According to DFT (PBE), the (111) surface of Au3Zn intermetallic (Pm-3m) (11.6 Å thin film) (remark: doubtful: the k-mesh, or the interpolation on it, may be too coarse) has a D(E) averaged from about 0.2 eV below to about 0.2 eV above E_F of 0.431 states/eV per atom.

According to DFT (PBE), the (0001) surface of ω-Zr (P6/mmm) (5.2 Å thin film) has a D(E) averaged from about 0.2 eV below to about 0.2 eV above E_F of 1.476 states/eV per atom.